First-principles data

## Si(110) covered with hydrogen except at the reacting site, band of the Si-H stretch of SiH bonded to Si (one mode per cell) at the reacting site after the step Si2H5* → SiH* + SiH4(g) (at two bonded surface atoms (Si-Si2H5 and Si-H)), 1.3 nm² cell
r2SCAN+rVV10 results
remark: the product may have lower forms
d_avg of the bonds involved in the stretching mode: 1.510 angstrom
bond-projected interatomic force constant in Cartesian coordinates: 14.9 eV/Å²

## α-cristobalite SiO2(101) with 4.9 Si-CH3 per nm², band of the symmetric C-H stretch of CH3 bonded to Si (8 modes per cell), 1.6 nm² cell
r2SCAN+rVV10 results
d_avg of the bonds involved in the stretching mode: 1.093 angstrom
bond-projected interatomic force constant in Cartesian coordinates: 30.3 eV/Å²